Computed values

DFT (PBEsol) run on tetragonal CrCo3 [No. 123], iridium dopant on a cobalt site (Ir_Co) (next to 8 Co and 4 Cr), 1 out of 24 (remark: doubtful) finished: total magnetization of the cell = 22.56 μB